[DFT-r2SCAN] A15 GaMo3 (Pm-3n): vibrational free energy (50 K) = 37 meV/atom, vibrational free energy (100 K) = 35 meV/atom, vibrational free energy (200 K) = 21 meV/atom, vibrational free energy (298 K) = -4 meV/atom, vibrational free energy (600 K) = -121 meV/atom, vibrational free energy (1000 K) = -335 meV/atom